Calculated properties

Q: What does HSE06+D3 give for indium gallium thallium selenide (InGa$_3$Tl$_4$Se$_8$) (P3m1) (at the lattice parameters of InGa$_3$Al$_4$Se$_8$)?
A: The mean distance to the nearest neighbour is 2.555 Å and the mean distance from the Tl site to its 4 nearest neighbours is 2.636 Å.

Q: What does DD-r²SCANH give for alpha-CO?
A: The theoretical band gap is 12.6 eV.

Q: What does DFT (r2SCAN) give for magnesium scandium selenide (Mg$_4$ScSe$_5$) (I4/mmm)?
A: The density of states within about 0.2 eV of the Fermi level is 0.233 states/eV per atom.

Q: What does WC give for Ta$_5$Mn$_4$Fe intermetallic (P4/mmm)?
A: The density of states within about 0.2 eV of the Fermi level is 0.415 states/eV per atom, the spin polarisation near the Fermi level is 40.80 % and the largest spin moment on one atom is 0.903 μB.